delafossite CuInO$_2$, neutral vacant indium site (Va$_\text{In}$), supercell size: 28 atoms by PBE => mean outward relaxation of the nearest neighbours around the defect 0.266 Å, maximum atomic displacement in the host lattice 0.269 Å
monoclinic TaMo$_3$S$_5$Te$_3$ (space group Pm), neutral tantalum-on-tellurium antisite (Ta$_\text{Te}$) (site 1 of 3), supercell size: 24 atoms by PBE+D3(BJ) => mean outward relaxation of the nearest neighbours around the defect -0.121 Å, maximum atomic displacement in the host lattice 0.285 Å
monoclinic Ga$_3$Al$_2$P$_5$ (space group Cm), neutral vacant phosphorus site (Va$_\text{P}$) (site 2 of 5), supercell size: 30 atoms by PBEsol => mean outward relaxation of the nearest neighbours around the defect -0.235 Å, maximum atomic displacement in the host lattice 0.331 Å
monoclinic BiSb$_3$S$_2$Te$_4$ (space group Cm), neutral vacant antimony site (Va$_\text{Sb}$) (site 2 of 3), supercell size: 30 atoms by PBE+D3(BJ) => mean outward relaxation of the nearest neighbours around the defect -0.137 Å, maximum atomic displacement in the host lattice 0.226 Å
hexagonal Hf$_4$AlN$_3$ (space group P6$_3$/mmc), neutral vacant nitrogen site (Va$_\text{N}$) (site 2 of 2), supercell size: 48 atoms by PBE => mean outward relaxation of the nearest neighbours around the defect 0.030 Å, maximum atomic displacement in the host lattice 0.049 Å
rhombohedral Hf$_5$CN$_4$ (space group R$\bar{3}$m), neutral vacant nitrogen site (Va$_\text{N}$) (site 1 of 2), supercell size: 30 atoms by LDA => mean outward relaxation of the nearest neighbours around the defect 0.060 Å, maximum atomic displacement in the host lattice 0.077 Å
tetragonal Ga$_4$AlAs$_5$ (space group I$\bar{4}$), neutral vacant arsenic site (Va$_\text{As}$) (next to 4 Ga), supercell size: 40 atoms by PBEsol => mean outward relaxation of the nearest neighbours around the defect -0.283 Å, maximum atomic displacement in the host lattice 0.286 Å
orthorhombic MgCoGeO$_4$ (space group Imma), neutral magnesium-on-cobalt antisite (Mg$_\text{Co}$), supercell size: 28 atoms by PBEsol => mean outward relaxation of the nearest neighbours around the defect 0.013 Å, maximum atomic displacement in the host lattice 0.016 Å
tetragonal AgCuIn$_4$ (space group I422), neutral vacant copper site (Va$_\text{Cu}$), supercell size: 24 atoms by PBEsol => mean outward relaxation of the nearest neighbours around the defect -0.030 Å, maximum atomic displacement in the host lattice 0.083 Å
hexagonal YGa$_3$ (space group P6$_3$/mmc), neutral vacant yttrium site (Va$_\text{Y}$), supercell size: 24 atoms by PBEsol => mean outward relaxation of the nearest neighbours around the defect -0.166 Å, maximum atomic displacement in the host lattice 0.277 Å
monoclinic Cd$_3$Hg$_2$Se$_2$Te$_3$ (space group Cm), neutral vacant selenium site (Va$_\text{Se}$) (next to 1 Cd and 3 Hg), supercell size: 30 atoms by PBEsol => mean outward relaxation of the nearest neighbours around the defect 0.057 Å, maximum atomic displacement in the host lattice 1.377 Å
B1 TlCl, neutral vacant thallium site (Va$_\text{Tl}$), supercell size: 32 atoms by PBEsol => mean outward relaxation of the nearest neighbours around the defect 0.073 Å, maximum atomic displacement in the host lattice 0.079 Å
Ga2AlN3 (space group I-4m2), neutral Ga vacancy, 30-atom cell by PBEsol => mean outward relaxation of the nearest neighbours around the defect 0.177 Å, maximum atomic displacement in the host lattice 0.183 Å
Mg5ZnS6 (space group Cmmm), neutral Mg vacancy (site 3 of 3), 24-atom cell by PBEsol => mean outward relaxation of the nearest neighbours around the defect 0.073 Å, maximum atomic displacement in the host lattice 0.261 Å
trigonal WMo$_3$N$_4$ (space group P$\bar{3}$m1), neutral vacant tungsten site (Va$_\text{W}$), supercell size: 32 atoms by PBEsol => mean outward relaxation of the nearest neighbours around the defect 0.001 Å, maximum atomic displacement in the host lattice 0.103 Å
ScGa3Al2N6 (space group Cm), neutral Ga vacancy (site 3 of 3), 36-atom cell by r2SCAN => mean outward relaxation of the nearest neighbours around the defect 0.180 Å, maximum atomic displacement in the host lattice 0.249 Å